We ran r2SCAN+rVV10 on monolayer WS2 under 1.5% of biaxial tension (remark: a thin slab's edges, which may be those of its other face) and found that its valence band maximum relative to the vacuum level is -5.85 eV and its conduction band minimum relative to the vacuum level is -4.26 eV.
We ran DD-PBE0 on HSE06 geometries on Al on Ga's site next to Be on Ga's site in β-Ga2O3 (C2/m) (charge +1, spin 1, on the Ga site with 4 O at a mean 1.84 Å and the Ga site with 6 O at a mean 2.00 Å, about C1 symmetry, nucleus: Ga with 6 O at 1.91 to 2.18 Å, 2.18 Å from the atom with the most spin) (remark: the isotropic part lacks core polarization) and found that its isotropic ⁶⁹Ga hyperfine coupling a is -19.2 MHz and its axial ⁶⁹Ga hyperfine coupling b (A∥ = a + 2b) is -0.09 MHz.
We ran PBEsol on r2SCAN geometries on an extra Be atom in amorphous W39Si23N38 (relaxed from the largest voids, mean over sites) (remark: not checked against measurements; a learned potential made the glass; the glass settled further at some sites) and found that its solution energy (against bulk Be) is -0.89 eV.
When In–N bond cleavage in In(OH)<sub>2</sub>(H<sub>2</sub>O)-NHIn(OH)<sub>2</sub>(H<sub>2</sub>O) (a cluster model of InN) by HCl in aqueous solution (pathway with the new ligand coordinating to the metal first, 3 additional explicit waters, preformed etchant complex at 1 mol/L) is calculated with ωB97M-V/SMD//B3LYP-D4 (remark: this method missed its lab check; the change with temperature is unreliable; the metal has fewer neighbors than in many solids, so may react far more easily than its film; the metal may hold too few waters; ωB97M-V's barriers on metals are below measured ones; forms with a further bridge, which can be much lower, were left out), the Gibbs energy barrier at 80 °C (largest rise from the reactants or any minimum reached first) is 61.9 kJ/mol and the log10 of the Eyring rate per bond in s⁻¹ (80 °C, 1 mol/L of preassociated etchant) is 3.7.
When an O atom (bonded to 1 Ga and 2 Zn; 2.76 Å from the defect) at interstitial H (charge -1; as H on metal; nearest metals Zn at 1.7 Å, Ga at 1.9 Å, Ga at 2.8 Å, In at 2.8 Å and Zn at 2.9 Å) in amorphous oxide with a metal composition of In:Ga:Zn = 1:3:6 is calculated with HSE06 on r2SCAN geometries (remark: such values missed their lab check; a learned potential made the glass; usually not the lowest form at this charge), the quadrupole coupling C_Q of ¹⁷O is -3.82 MHz.
We ran DFT-r2SCAN on F occupying the oxygen site in a-InGaZnO<sub>4</sub> (oxygen site, original nearest neighbors: Zn 1.96 Å, In 2.03 Å, In 2.08 Å) (remark: a learned potential made the glass; not checked against measurements; one site in one model; one of its charges may have a lower form; the ion has left its site, so it's more like an interstitial near a neutral vacancy; includes a lasting rearrangement of the glass) and found that its transition level below conduction band (+1/-1) is -0.34 eV.
When SiH(OH)<sub>2</sub>-SiH<sub>3</sub> + HF + H<sub>3</sub>O⁺ (aqueous Si–Si cleavage, Si cluster model) (3 more waters included explicitly, 1 mol dm⁻³ etchant with its components already associated, proceeds associatively) is calculated with ωB97M-V/SMD//B3LYP-D4 (remark: this method missed its lab check; in ωB97M-V/SMD it lies below a neighboring minimum, so is no barrier from that side), the Gibbs energy of the third transition state relative to the separated reactants (3 H transfers, 25 °C) is 72.9 kJ/mol.
We ran ωB97M-V//ωB97X-D3(BJ) on the reactant complex of the gas-phase ligand exchange RuHF4 + BH3 → RuH2F3 + BH2F (quartet) (remark: not checked against measurements) and found that its enthalpy at 298 K relative to the separated reactants is -53.5 kJ/mol.
When a Ga vacancy near the interface of SiO2 on the polar faces of Al0.25Ga0.75N (5.8 Å into the Al0.25Ga0.75N from interface 1, the metal face, (0001), of Al0.25Ga0.75N against SiO2, at a site bonded to 4 N) is calculated with HISS (remark: one site in one model; a broken-symmetry spin state; the same calculation in HSE06 missed its lab check), the effective correlation energy U (charge 0) is 0.57 eV.
When Mg on Hf's site next to a vacancy of O in HfZrO4 (Pc) (on the O site with 2 Hf + 1 Zr neighbours at a mean 2.11 Å, net spin 0 μB at charge 0 and 1 μB at charge -1) is calculated with DD-r2SCAN, the transition level above valence band (0/-1) is 4.78 eV and the transition level below conduction band (0/-1) is 1.55 eV.
We ran r2SCAN molecular dynamics on the recoil ejection of SiI from the surface of Si(100)-(2×1), with one H on each dimer atom, then modified (H replaced by I: 6.8 per nm²) (kick along the outward normal to the group SiI as a whole, which has 3 Si-Si bonds to the surface and whose Si lies 2.45 Å below the highest atom, 1.18 nm² cell at 0 K, one trajectory after a recoil of 27.43 eV, the departing fragment being the kicked atoms with any ligands that hung on them, less any that have broken away) and found that its greatest force pulling the departing fragment back is 4.29 eV/Å and its rise of the departing fragment at the greatest force is 1.13 Å.
When interstitial F in amorphous In-Ga-Zn oxide (In:Ga:Zn = 5:1:6) (at a site where it rests at charge -1 as a fluoride ion, with F bonded to Zn at 2.07 Å, Zn at 2.11 Å, In at 2.19 Å, Fermi level at the conduction band minimum, against ½F2) is calculated with DFT-r2SCAN (remark: a learned potential made the glass; not checked against measurements; one site in one model), the formation energy (charge -1) is -3.17 eV.
When the etch step (*N)3SiF + HCl(g) → (*N)2SiClF + *NH (HCl breaking the Si-N back bond) on amorphous Si<sub>3</sub>N<sub>4</sub> functionalized with NH<sub>2</sub> (4.3/nm²) and NH (4.3/nm²) (Si site, starting coordination 1 F (1.61 Å) + 3 N (1.74, 1.74, 1.75 Å), rupture of the 1.74 Å bond, lateral cell area 1.16 nm²) is calculated with RPBE//r2SCAN+rVV10 (remark: not checked against measurements; a proton is already shared or passed in the adsorbed state; one patch of a glass that a learned potential made; one site of one small amorphous model; the surface is metastable, as it has a lower form), the adsorption energy before reaction (negative if bound) is -0.57 eV.
We ran r2SCAN on r2SCAN+rVV10 geometries on an F atom (bonded to B) of intact adsorbed BF3 on pristine MgO(100) (adsorbate coverage of 0.71 per nm²) and found that its Bader charge of F (ground state) is -0.86 e, its Bader charge of F (with the core hole, counting its charge) is -0.02 e and its adsorbate's gain of Bader electrons with the core hole (which overstates the charge transfer) is 0.12.
We ran ωB97X-D3(BJ) on the gas-phase protolysis MoF6 + CH3C(O)OH → Mo(CH3C(O)O)F5 + HF and found that its Mo-F distance (reacting bond in the first reactant) is 1.82 Å, its Mo-F Mayer bond order (reacting bond in the first reactant) is 0.97, its Hirshfeld charge on the Mo in the first reactant is 1.15 e, its H-O distance (reacting bond in the second reactant) is 0.97 Å and its H-O Mayer bond order (reacting bond in the second reactant) is 0.95.
We ran ωB97M(2) with measured sublimation enthalpies and rev-vdW-DF2's formation energy of the solid on the reaction 2 Ni(EtCp)2(g) + 3 Al(C2H5)3(g) → Ni2Al3(s) + 4 cyclo[C(CHCH3)CHCHCHCH](g) + 9 C2H4(g) + 13/2 H2(g) (remark: the same calculation in ωB97M-V missed its lab check) and found that its reaction enthalpy at 298 K is 9.40 eV.
We ran DFT-r2SCAN on an In atom (bonded to 5 O; 3.24 Å from the defect) at an O vacancy holding one H (charge +1; as H on metal; the missing O was bonded to 2 In and 1 Ga; nearest metals Ga at 1.8 Å, In at 2.1 Å, In at 2.6 Å, In at 3.2 Å and In at 3.7 Å) in amorphous oxide with a metal composition of In:Ga:Zn = 3:1:1 (remark: such values missed their lab check, which had only other elements; a learned potential made the glass) and found that its quadrupole coupling C_Q of ¹¹⁵In is -162 MHz and its field-gradient asymmetry η is 0.81.
When amorphous Ni54Al36N10 (melt-quenched, begun with parallel moments, atoms at rest, two spin channels in parallel) is calculated with PBEsol + Kubo-Greenwood (remark: this method missed its lab check on glasses; spin mixing could raise it; a learned potential made the glass), the residual resistivity is 146 μΩ cm.
We ran LAK on r2SCAN+rVV10 geometries on 2H-WSe2 (P63/mmc) with Ti on 4.17% of the W sites (6.7×10²⁰ cm⁻³) (bulk layered crystal, periodic array of neutral dopants, at the undoped r2SCAN+rVV10 lattice, no spin-orbit coupling) (remark: not checked against measurements; its carriers are neither clearly free nor bound; the valence band edge is ill-defined) and found that its shift on doping of the lowest level into which the valence band edge splits (minority spin) is -0.439 eV, its spectral weight of the lowest level into which the valence band edge splits (minority spin) is 23 %, its shift on doping of the second-lowest level into which the valence band edge splits (minority spin) is 0.269 eV and its spectral weight of the second-lowest level into which the valence band edge splits (minority spin) is 75 %.
We ran r2SCAN+rVV10 on a free-standing (010) slab of polar orthorhombic (Pca21) HfO<sub>2</sub> with 2 cation layers (polar axis along c, 2 O per surface replaced by 2 F each, per 26 Å² cell) (remark: not checked against measurements; it may have no barrier to the lower form; only metastable) and found that its surface stress along the cell's 5.04 Å edge (positive if tensile) is -0.86 N/m, its surface stress perpendicular to the cell's 5.04 Å edge (positive if tensile) is 0.10 N/m and its magnitude of the shear surface stress along the cell's 5.04 Å edge is 0.00 N/m.
We ran harmonic transition-state theory on r2SCAN+rVV10//rev-vdW-DF2 on the reaction Ir(MeCp)(cod)* + O* → Ir(cyclo[CCH2CH2CHCHCH2CH2CH])(MeCp)* + OH* on Ir(100) (cod: 1,5-cyclooctadiene) (remark: the same calculation in rev-vdW-DF2 missed its lab check on barriers; an adsorbate's ring lies on the surface, and has nearly left its metal; a lower path, on which other bonds change too, may exist) and found that its log10 of the backward rate constant in s⁻¹ (300 °C, per site at unit coverages) is -24.1.
We ran LAK on r2SCAN geometries on an O atom (bonded to 2 In, 1 Ga and 1 Zn; 3.38 Å from the defect) at interstitial H (charge +1; as a hydroxyl; nearest metals Ga at 2.4 Å, Zn at 2.5 Å, Ga at 2.7 Å, Zn at 2.8 Å and In at 2.9 Å) in amorphous In-Ga-Zn oxide (In:Ga:Zn = 1:1:2) (remark: such values missed their lab check; a learned potential made the glass) and found that its quadrupole coupling C_Q of ¹⁷O is -2.74 MHz.
We ran DFT-r2SCAN on a Ga atom (bonded to 4 O; to 5 O without the defect; 2.18 Å from the defect) at an O vacancy (charge 0; the missing O was bonded to 2 In and 1 Ga; nearest metals In at 1.9 Å, In at 2.1 Å, Ga at 2.2 Å, In at 3.6 Å and In at 3.6 Å) in a-InGaO (In:Ga = 2:1) (remark: not checked against measurements; a learned potential made the glass; it may ionize in a larger cell; with the core hole its sign may differ) and found that its initial-state Ga 1s binding-energy shift (relative to its element's mean in the defect-free film) is 0.58 eV and its initial-state Ga 1s binding-energy shift (relative to the same atom without the defect) is 0.44 eV.
We ran TASK on r2SCAN geometries on Tl-doped SiGe (F-43m, 3.7×10²⁰ cm⁻³, 1.56% of Si sites substituted) (non-SOC calculation, ordered alloy host at its undoped r2SCAN lattice constants, periodic neutral impurity array) (remark: not checked against measurements) and found that its number of free holes per dopant is 1.
When Mn in place of Ti paired with a vacancy of O at the head-to-tail 90° domain wall on (101) in tetragonal PbTiO3 (charge 0, defect at (0.5, 0.5, 0.5) and (0.5, 0.5, 1) of the non-polar parent's cell, one defect per 89 Å² of wall) is calculated with r2SCAN+rVV10 (remark: not checked against measurements; a lower bound), the highest overall climb for the wall to pass the defect (easier direction) is 0.111 eV, the highest overall climb for the wall to pass the defect (harder direction) is 0.841 eV and the barrier for the same area of wall without the defect is 0.043 eV.
When thermal-mode ALD Pt on Pt(111) (precursor: Pt(CH<sub>3</sub>)<sub>2</sub>(CO)<sub>2</sub>, co-reactant: H<sub>2</sub>) (doses: 10 Pa for 2 s then 100 Pa for 10 s, with 5 s purges) is calculated with a mean-field microkinetic model on r2SCAN+rVV10//rev-vdW-DF2 (worse than guessing on published processes) (remark: this model missed its lab check; the model has no sink for the precursor's carbon, so any that stays limits growth; saturation is unsure, as dense layers rebuild the surface), the lowest temperature of the ALD window (scanned from 50 to 400 °C) is 50 °C.
When the reaction CH3* → CH2* + H* on Si-terminated tetragonal WSi2(112) precovered with 4.8 CH3 per nm² (slab area 1.24 × 10⁻¹⁴ cm² per cell) is calculated with rev-vdW-DF2 (remark: this method missed its lab check on clean surfaces' barriers; the surface itself rearranges), the activation barrier from the adsorbed reactant is 0.50 eV, the reverse activation barrier from the separately adsorbed products is 0.83 eV and the energy of the transition state less that on the clean surface, both relative to the gas is 0.29 eV.
We ran DFT-r2SCAN on Mo replacing Ni at the Σ5 (310) symmetric tilt boundary about [001] in fluorite-structured NiSi<sub>2</sub> (0.92 nm² per solute atom) (remark: not checked against measurements; the solute relaxes over 1 Å off that site) and found that its segregation energy from a substitutional site in bulk NiSi2 (negative if bound) (most stable site) is -0.96 eV.
We ran DFT-r2SCAN on a H<sub>i</sub>-Mg<sub>Ti</sub> pair in anatase titania (-1 charge state, slightly distorted from Cs to C1 symmetry) and found that its bond length H-O (at the defect) is 0.973 Å, its distance H···O (to the nearest acceptor that the defect's H faces) is 2.119 Å and its net spin moment is 0 μB.
When an O atom (bonded to 1 In and 2 Zn; 2.88 Å from the defect) at an O vacancy holding one H (charge -1; as H on metal; the missing O was bonded to 1 Ga and 2 Zn; nearest metals Zn at 1.4 Å, Ga at 1.8 Å, Zn at 2.0 Å, Zn at 3.4 Å and In at 3.6 Å) in amorphous oxide with a metal composition of In:Ga:Zn = 1:1:4 is calculated with LAK on r2SCAN geometries (remark: such values missed their lab check; a learned potential made the glass; it may ionize in a larger cell; metals trap two of the electrons, and in HSE06 such forms are almost never as stable as charge +1), the quadrupole coupling C_Q of ¹⁷O is 4.43 MHz.
We ran DFT-r2SCAN on an O atom (bonded to 4 Zn at 1.91 to 2.03 Å) in a-InZnO (In:Zn = 1:5) (defect-free, melt-quenched sample 4) (remark: such values missed their lab check; a learned potential made the glass) and found that its quadrupole coupling C_Q of ¹⁷O is 2.69 MHz and its field-gradient asymmetry η is 0.42.
We ran PBEsol on HSE06 geometries on a Si<sub>Y</sub>-Al<sub>Y</sub> pair in cubic yttrium(III) oxide (charge 0, spin 1/2, on the Y site with 6 O at a mean 2.28 Å and the Y site with 6 O at a mean 2.28 Å, about C1 symmetry, nucleus: Y with 6 O at 2.22 to 2.79 Å, 3.91 Å from the atom with the most spin) (remark: this charge is never the stable one) and found that its net spin on the atom (in its Voronoi cell) is 0.187 electrons.